DFT results

Crystal & Symmetry & Case & Functional & Near-Fermi-level density of states (DOS, window half-width ≈ 0.4 eV) [states/eV per atom] \\
\hline
NbSeTe & Cm, #8 & Se_{Te}^0 (site 1 of 3), 27-atom cell & PBEsol & 0.431 \\
TaNiAl2 & I-4m2, #119 & Co_{Ni}, 1 in 9 & PBE & 0.751 \\
Ge3Sn & P-4m2, #115 & Al_{Ge} (next to 4 Ge), 8.33% Al & PBEsol & 0.205 \\
Hf2Ti5N7 & P-1, #2 & V_{Hf}^0, 28-atom cell & r2SCAN & 0.347 \\